DFT results

Within DFT-LDA, monoclinic Pd<sub>2</sub>Pt<sub>7</sub>AuAg (Cm, monoclinic) (remark: doubtful: it includes the strain energy of another functional's geometry) is found to have an energy of mixing from Pd2Au8Ag and Pd2Pt8Ag in the C2/m structure of 26.85 meV/atom.